Sn3Ge (space group P-4m2) was studied in PW91, where its lowest optical phonon at the zone centre (negative if imaginary) equals 42.17 cm⁻¹.
Within GGA-PBE, ScCuTe2 (space group P3m1) is found to have a lowest optical phonon at the zone centre (negative if imaginary) of 66.91 cm⁻¹.